Computed values

| Crystal | System | Method | Remark | Shortest S–Rh_surf bond distance [Å] | Maximum S–Rh bond distance to the substrate [Å] | Δz above the uppermost heavy atom of the adsorbate-free surface [Å] |
|---|---|---|---|---|---|---|
| clean Rh(111) | S atom (bonded to 3 Rh of the surface) of reacted H2S (split into S (on Rh) and 2 × H (on Rh)), adsorbed at a surface density of 1.01 × 10¹⁴ per cm² | r²SCAN+rVV10 | other products may be lower | 2.22 | 2.24 | 1.7 |